Simulation summary

CaEuNBr (R3m)
functional: r2SCAN
effective mass of conduction electrons within the a–b plane: 0.65 mₑ
effective electron mass in the c direction: 1.2 mₑ

K2CrS3 (C2/c)
functional: r2SCAN+rVV10
electron m* at 2° relative to the a–b plane normal: 1.5 mₑ
electron effective mass along the b axis: 1.9 mₑ
m_e* at 2° from a: 5.7 mₑ

LiTl2PaSe4 (P2/m)
functional: r2SCAN+rVV10
effective mass of electrons at an angle of 5° to [101]: 2.1 mₑ
electron effective mass along the b axis: 4.4 mₑ
effective mass of electrons at an angle of 15° to [10−1]: 10 mₑ

Fr2PtS2 (Immm)
functional: r2SCAN+rVV10
electron effective mass along a: 0.73 mₑ
electron effective mass along the b axis: 1.5 mₑ
effective electron mass in the c direction: 2.4 mₑ

Rb3Nb(O2)4 (rubidium tetraperoxoniobate) (I-42m)
functional: r2SCAN
effective mass of conduction electrons within the a–b plane: 2.6 mₑ
effective electron mass in the c direction: 4.7 mₑ

C10H8CaO11Zn (P2/c)
functional: r2SCAN+rVV10
effective mass of electrons at an angle of 15° to [10−1]: 1.3 mₑ
effective mass of electrons at an angle of 21° to [101]: 3.1 mₑ

NaTcO(PO4) (C2/c)
functional: r2SCAN
electron effective mass m* along a direction tilted 2° from the reciprocal axis a*: 5.8 mₑ
electron effective mass along the b axis: 7.8 mₑ
electron effective mass along a direction 2° from [001]: 33 mₑ

C5H9Br4FeN2 (P21)
functional: r2SCAN+rVV10
effective electron mass in the c direction: 12 mₑ

RaHBr (P4/nmm)
functional: r2SCAN+rVV10
effective mass of conduction electrons within the a–b plane: 0.43 mₑ
effective electron mass in the c direction: 0.73 mₑ

MnNb2S6 (C2/m)
functional: r2SCAN+rVV10
electron effective mass along the b axis: 0.10 mₑ
electron m* at 11° relative to the a–b plane normal: 0.57 mₑ
m_e* at 11° from a: 2.5 mₑ

Na3Cr3GeO8 (R-3m)
functional: r2SCAN+U
effective mass of conduction electrons within the a–b plane: 1.2 mₑ
effective electron mass in the c direction: 4.0 mₑ

Sr3CdTa2O9 (C2)
functional: r2SCAN
electron effective mass along the b axis: 1.5 mₑ
effective mass of electrons at an angle of 6° to [10−1]: 2.1 mₑ
effective mass of electrons at an angle of 23° to [101]: 5.9 mₑ

C34H38N4O2 (P-1)
functional: r2SCAN+rVV10
m_e* at 6° from a: 2.7 mₑ
electron effective mass along a direction 5° from [001]: 20 mₑ

Mn3O4F2 (P21/c)
functional: r2SCAN+U
effective mass of electrons at an angle of 11° to [101]: 0.89 mₑ
electron effective mass along the b axis: 3.9 mₑ
effective mass of electrons at an angle of 10° to [10−1]: 4.5 mₑ

Tl2BiInBr6 (R3)
functional: r2SCAN+rVV10
effective mass of conduction electrons within the a–b plane: 2.4 mₑ
effective electron mass in the c direction: 1.0 mₑ

Cd4Te3O11(TeO3) (P-1)
functional: r2SCAN
m_e* at 9° from a: 0.48 mₑ
effective mass of electrons at an angle of 15° to [01−1]: 0.60 mₑ
effective mass of electrons at an angle of 26° to [011]: 3.3 mₑ

Sr2Sb2Se5 (Ima2)
functional: r2SCAN+rVV10
electron effective mass along the b axis: 0.093 mₑ
effective electron mass in the c direction: 0.14 mₑ
electron effective mass along a: 4.1 mₑ

Tl2MnCl3F (Immm)
functional: r2SCAN+U+rVV10
electron effective mass along a: 0.24 mₑ
electron effective mass along the b axis: 0.37 mₑ
effective electron mass in the c direction: 34 mₑ

β-silver carbonate
functional: r2SCAN
effective mass of conduction electrons within the a–b plane: 0.63 mₑ
effective electron mass in the c direction: 1.6 mₑ

C4H6N2O3 (P212121)
functional: r2SCAN+rVV10
electron effective mass along the b axis: 5.7 mₑ
electron effective mass along a: 8.0 mₑ
effective electron mass in the c direction: 33 mₑ

Sr3Ga2S6 (C2/c)
functional: r2SCAN
electron effective mass along the b axis: 0.51 mₑ
effective mass of electrons at an angle of 19° to [101]: 0.78 mₑ
effective mass of electrons at an angle of 19° to [10−1]: 3.5 mₑ

Ba2CuPaS5 (Cmc21)
functional: r2SCAN+rVV10
electron effective mass along a: 4.8 mₑ
effective electron mass in the c direction: 18 mₑ

Ag2Pd(NO2)4 (P21/c)
functional: r2SCAN
electron effective mass along a: 3.1 mₑ
effective mass of electrons along the ab-plane normal: 9.8 mₑ
electron effective mass along the b axis: 12 mₑ

C18H20N2O6S2 (C2)
functional: r2SCAN+rVV10
effective electron mass in the c direction: 2.7 mₑ
effective mass of electrons normal to the (100) plane: 37 mₑ